Calculated properties

- Sr₅Au₂O₈ (I4/mmm): PBEsol+D3(BJ) (remark: doubtful: it includes the strain energy of another functional's geometry) formation energy -2.27 eV atom⁻¹
- rubidium hexafluorobromate (R3̄m): r²SCAN formation energy -1.61 eV atom⁻¹
- Pd₈Sn₃Pb (Pm): PET-MAD-S 1.6 (machine-learned potential) formation energy -0.46 eV atom⁻¹
- MoFe₂Pt₃ (P4/mmm): r²SCAN formation energy -0.33 eV atom⁻¹
- ReAl₁₂ (Im3̄): HSE (remark: doubtful: it includes the strain energy of another functional's geometry) formation energy -0.17 eV atom⁻¹
- Co₄Ag₅Cu₃ (P3m1): OFR2 (remark: doubtful: it includes the strain energy of another functional's geometry) formation energy 0.22 eV atom⁻¹
- Sc3Mn2PdGe3 (Amm2): HSE (remark: not the ground state; doubtful: it includes the strain energy of another functional's geometry) formation energy -0.74 eV atom⁻¹
- NiAgCu₂ (R3m): GGA-PBEsol formation energy 0.13 eV atom⁻¹